DFT results

The reaction N-H* + Hf(NMe2)4 → N-Hf(NMe2)3* + HNMe2 (Hf(NMe2)4 = tetrakis(dimethylamido)hafnium) at a full inhibitor layer of hexafluoroacetylacetone (enol) (bound by Hhfac + NH2* → C5HO2F6* + NH3; 1.7 per nm²) on NH2/NH-terminated amorphous Si3N4 (4.3 NH2/nm², 4.3 NH/nm²) (at a gas pressure of 10 Pa, in a 1.16 nm² simulation cell) was studied in transition-state theory on HSE06-D3(BJ)//r²SCAN+rVV10 (remark: not checked against measurements; its edge-sharing tetrahedra may be unusually reactive; one patch of a glass that a learned potential made; the slab has a lower form; with estimated vibrations), where its Arrhenius Ea of the reaction from the adsorbed state at 250 °C equals 2.12 eV, its lg(k/s⁻¹) for the reaction starting from the adsorbed state, 250 °C equals -11.9 and its lg of the reactive collision probability at the surface at 250 °C equals -26.4.